First-principles data

r²SCAN on r²SCAN+rVV10 geometries run on bare C54-TiSi2(001), surface Ti atom (bonded to H and 7 Si, and to N and Si of the adsorbate; 0.1 Å above the adsorbate-free surface's top heavy atom) beside reacted trisilylamine (split into H8NSi3 (on Si and Ti) and H (on Si and Ti)), coverage 0.64 per nm² (remark: the thin slab distorts; the surface is metastable, as it has a lower form; other products may be lower) finished: Bader charge of Ti (ground state) = 1.31 e, Bader charge of Ti (with the core hole, counting its charge) = 0.90 e